First-principles data

With RPBE//r²SCAN+rVV10, we obtain for the reaction O-AlH2(NMe3)* + NH3 → O-AlH(NH2)(NMe3)* + H2 (co-reactant's ligand exchange; following O-H* + AlH3(NMe3) → O-AlH2(NMe3)* + H2; the grafted Al is bonded to one O of the surface) on α-cristobalite SiO2(101) with 4.9 single silanols per nm² (1.63 nm² cell) (remark: not checked against measurements) a reactant Ead (negative for exothermic adsorption) of -0.21 eV, a final-state energy with the by-product desorbed, referenced to the isolated reactants of -0.61 eV, a reaction energy from isolated reactants to adsorbed products (before desorption) of -0.58 eV and a desorption energy of the gas-phase product of -0.04 eV.